Computed values

Ru(0001) slab with H adatoms in threefold fcc sites at full monolayer coverage, C atom (in C9H24NO3Si, which has no bond to the surface; bonded to 2 H, N and C) of reacted (3-aminopropyl)triethoxysilane (turned into C9H24NO3Si (with H from the slab, with no bond to the surface)), areal coverage of 0.63 per square nanometer by r2SCAN on r2SCAN+rVV10 geometries (remark: other products may be lower) => Bader charge on C in the ground state 0.26 e